Computed values

r2SCAN+rVV10 run on ZnScInSe₃ (Cmcm) finished: shear modulus = 18.7 GPa, Young's modulus = 47.6 GPa, Poisson ratio = 0.28, density = 5.31 g/cm³, hydrostatic bulk modulus = 33.7 GPa, universal anisotropy index = 3.2
r2SCAN+rVV10 run on InGeSe₃ (P3̄1m) finished: shear modulus = 17.8 GPa, Young's modulus = 45.2 GPa, Poisson ratio = 0.27, density = 5.50 g/cm³, hydrostatic bulk modulus = 25.9 GPa, universal anisotropy index = 4.1
r²SCAN run on Ge3Si (P-4m2) finished: shear modulus = 59.5 GPa, Young's modulus = 142 GPa, Poisson ratio = 0.20, density = 4.63 g/cm³, hydrostatic bulk modulus = 77.9 GPa, universal anisotropy index = 0.28
r²SCAN run on SrNiIn₂ (Cmcm) finished: shear modulus = 20.2 GPa, Young's modulus = 54.0 GPa, Poisson ratio = 0.34, density = 6.29 g/cm³, hydrostatic bulk modulus = 54.7 GPa, universal anisotropy index = 1.3